First-principles data

A substitutional aluminum impurity at the platinum site (Al(Pt)) (next to 2 Co and 10 Pt) in Pt5Co in P-62m (sublattice concentration 1/30) was studied in r2SCAN (remark: doubtful), where its total spin magnetic moment of the cell equals 24 μ_B. CuTeSe in P2_13 was studied in r2SCAN, where its volume equals 21.8 Å³/atom. Within PBEsol, a neutral Fe-on-Zr antisite in Zr2Fe3Ni in R-3m (24-atom cell) (remark: not the ground state) is found to have an average outward breathing displacement of the defect's nearest neighbours of -0.047 Å and a greatest distance moved by any host atom of 0.207 Å. The neutral argon interstitial (Ar(i)) in Pt4Y2Ge3Si in P-4m2 (cell size N_atoms = 30) was studied in HSE06, where its near-Fermi-level density of states (DOS, window half-width ≈ 0.4 eV) equals 0.270 states/eV per atom. Within PBEsol, YNiAl4Ge2 in R-3m is found to have a near-Fermi-level density of states (DOS, window half-width ≈ 0.2 eV) of 0.207 states/eV per atom, an isotropic shear modulus μ (Hill approximation) of 59.32 GPa, a polycrystalline Young's modulus (Hill) of 146.8 GPa, an elastic constant C11 of 178.3 GPa, an elastic constant C12 of 59.78 GPa and an elastic constant C13 of 49.35 GPa. Within HSE06, a (10-11) thin film of Sn4Pd2Ir (thickness t ≈ 11 Å (ordered-cell indices), Pb substitution at the outermost Sn sites) is found to have a work function Φ of 3.97 eV. Within mBEEF, Nb2TaSr4LiO12 in I4/mmm (remark: doubtful) is found to have a direction-averaged hole mass mh (harmonic mean) of 1.365 m₀. Within HSE06, the (100) surface of CdHgSSe in Pmn21 (6.3 Å film) is found to have a surface energy γ of 0.24 J m⁻².